Computed values

rhombohedral Cu$_3$AuS$_2$ (space group R32), +1.5% uniaxial strain along [0001] / LMBJ / calculated energy band gap: 1.49 eV
rhombohedral AgCSe$_3$ (space group R-3c) / r2SCAN+rVV10 / calculated energy band gap: 0.00 eV
hexagonal ordered Cs$_2$Rb$_{0.5}$K$_{0.5}$As (space group P-6m2), on the lattice of Cs4RbKSb2 / TPSS / calculated energy band gap: 0.00 eV
rocksalt aluminum nitride / r²SCAN / calculated energy band gap: 5.56 eV [expt.: AlN (phase not stated): band gap 6.28 eV (5 K, direct, optical absorption)]
cubic TaCo$_2$Cu (space group Fm-3m) / r²SCAN / calculated energy band gap: 0.00 eV
tetragonal KLaCl$_4$ (space group P4/mmm) / HSE / calculated energy band gap: 5.28 eV
orthorhombic Pb$_3$SnSeTe$_2$S (space group Pmm2), +0.8% biaxial strain in the (001) plane / evGW0@r2SCAN (remark: doubtful: the k-points may have missed a band edge, or a crossing of bands) / calculated energy band gap: 0.48 eV
orthorhombic ordered Cd$_{0.75}$Hg$_{0.25}$Te (space group Fmm2), +1.5% uniaxial strain along [110] / GW (G0W0@r2SCAN) / calculated energy band gap: 1.09 eV [expt.: Cd0.75Hg0.25Te (alloy, F-43m): optical gap 1.15 eV (film, electrodeposited as x = 0.72, annealed at 300 C with Hg loss, optical absorption)]
rhombohedral CsKInBi (space group R3m), at 0.5 GPa / HSE12s / calculated energy band gap: 0.60 eV
orthorhombic TlVF$_8$ (space group Amm2), +2% uniaxial strain along [001], other dimensions held / HSE / calculated energy band gap: 3.15 eV
orthorhombic LaNi$_4$Pb (space group Cmmm) / SOGGA / calculated energy band gap: 0.00 eV
monoclinic ordered In$_{0.5}$Al$_{1.5}$NAs (space group Cm) / DFT-LDA / calculated energy band gap: 0.00 eV
Zr5SSe9 (space group P3m1), at 1.5 GPa / HSE06+D3 / calculated energy band gap: 0.83 eV
monoclinic Ru$_3$Ni$_3$Ge$_2$Si$_2$ (space group Cm), -0.5% biaxial strain in the (010) plane / r²SCAN / calculated energy band gap: 0.00 eV
Re$_2$MoS$_6$, freestanding sheet / HSE / calculated energy band gap: 0.00 eV
OsAl2B2 (space group P4/mbm), on the lattice of FeAl2B2 / GGA-PBEsol / calculated energy band gap: 0.00 eV